Calculated properties

- C14H28Co3N6O20P4 [P-1]: r2SCAN+rVV10 stiffness matrix element C11 94.6 GPa, stiffness matrix element C12 19.1 GPa, stiffness matrix element C13 23.0 GPa, stiffness matrix element C22 74.3 GPa, stiffness matrix element C23 10.0 GPa, stiffness matrix element C33 44.6 GPa
- CsInF4·2H2O [C2/c]: DFT (r2SCAN) stiffness matrix element C11 54.1 GPa, stiffness matrix element C12 22.5 GPa, stiffness matrix element C13 24.8 GPa, stiffness matrix element C22 32.4 GPa, stiffness matrix element C23 13.6 GPa, stiffness matrix element C33 36.2 GPa
- CaAgIn3 [I4mm]: DFT (r2SCAN) stiffness matrix element C11 73.4 GPa, stiffness matrix element C12 41.9 GPa, stiffness matrix element C13 35.4 GPa, stiffness matrix element C33 107 GPa, stiffness matrix element C44 23.9 GPa, stiffness matrix element C66 26.8 GPa
- SnBi [P4/nmm]: r2SCAN+rVV10 (remark: elastically unstable) stiffness matrix element C11 56.6 GPa, stiffness matrix element C12 61.5 GPa, stiffness matrix element C13 23.0 GPa, stiffness matrix element C33 32.6 GPa, stiffness matrix element C44 20.6 GPa, stiffness matrix element C66 20.0 GPa
- Y3IrSi3 [C2/m]: DFT (r2SCAN) stiffness matrix element C46 1.8 GPa
- Pt3V2Se8 [Pbam]: DFT (r2SCAN) stiffness matrix element C44 5.1 GPa, stiffness matrix element C55 15.0 GPa, stiffness matrix element C66 34.6 GPa
- LaY7Sc2 [Immm]: DFT (r2SCAN) stiffness matrix element C44 17.3 GPa, stiffness matrix element C55 28.3 GPa, stiffness matrix element C66 27.0 GPa
- Ba4AgZn3 [Pmm2]: DFT (r2SCAN) stiffness matrix element C11 29.1 GPa, stiffness matrix element C12 21.2 GPa, stiffness matrix element C13 18.3 GPa, stiffness matrix element C22 34.7 GPa, stiffness matrix element C23 13.0 GPa, stiffness matrix element C33 28.1 GPa
- CoZr6N4 [Cmcm]: DFT (r2SCAN) stiffness matrix element C11 379 GPa, stiffness matrix element C12 135 GPa, stiffness matrix element C13 99.4 GPa, stiffness matrix element C22 352 GPa, stiffness matrix element C23 119 GPa, stiffness matrix element C33 362 GPa
- Cu2MgTiS4 [I-42m]: DFT (r2SCAN) stiffness matrix element C11 99.4 GPa, stiffness matrix element C12 71.5 GPa, stiffness matrix element C13 66.0 GPa, stiffness matrix element C33 93.5 GPa, stiffness matrix element C44 26.0 GPa, stiffness matrix element C66 33.3 GPa
- Cu3Au2Zn2 [C2/m]: DFT (r2SCAN) stiffness matrix element C44 14.2 GPa, stiffness matrix element C55 47.9 GPa, stiffness matrix element C66 29.1 GPa, stiffness matrix element C15 -4.5 GPa, stiffness matrix element C25 1.4 GPa, stiffness matrix element C35 0.9 GPa
- Sr5B4TeO14 [P4/mnc]: DFT (r2SCAN) stiffness matrix element C11 122 GPa, stiffness matrix element C12 64.4 GPa, stiffness matrix element C13 55.6 GPa, stiffness matrix element C33 184 GPa, stiffness matrix element C44 37.3 GPa, stiffness matrix element C66 60.2 GPa